DFT results

compound & space group & theory & result \\
\hline
YMg$_3$NiSi & #63 & DFT (PBE) & D$_{calc}$ 3.48 g/cm³; energy above the convex hull of competing phases 167 meV per atom; cohesive energy E$_c$ 3.25 eV/atom; electronic density of states at the Fermi level N(E$_F$) 0.47 per eV per atom \\
SnS$_2$O$_7$ & #4 & DFT (PBE) & formation energy -1.26 eV/atom \\